Formula	Space group	System	Method	Remark	Result
an adlayer of CN on Al/Ir-terminated IrAl(110)	-	1.02 nm² cell	rev-vdW-DF2	not checked against measurements	E_f/adsorbate (mean) at 7.8 per nm², gas references CH₄, NH₃ and H₂ 2.37 eV; E_f/adsorbate (mean) at 11.7 per nm², gas references CH₄, NH₃ and H₂ 2.97 eV
gas-phase dissociative electron attachment e⁻ + SiMe2 → SiMe⁻ + CH3	-	-	CCSD(T)//ωB97X-D3(BJ)	not checked against measurements	thermodynamic threshold (T = 0 K) 2.30 eV
non-crystalline Si₄O₅N₂	-	reaction Si-N + HF → Si-F + H-N of one molecule with one Si-N bond, a single 1.71 Å bond taken as typical, Si under attack has 1 Si–O and 3 Si–N bonds, leaving N bridges 3 Si with angles of 113° and 119° to the attacked bond	rev-vdW-DF2 on r2SCAN+rVV10 geometries	barely checked against measurements; a learned potential made the glass; probably about 0.2 eV too low, to judge by coupled cluster on molecules; the attacked bond doesn't fully break	transition-state energy relative to the gas-phase molecule and pristine glass 1.06 eV; activation energy relative to the molecule's lowest-energy state next to the bond 1.50 eV
trigonal Hg₇K₂	P-3m1	structure optimized with r2SCAN	LAK	-	⟨v_F⟩ 7.31 ×10⁵ m/s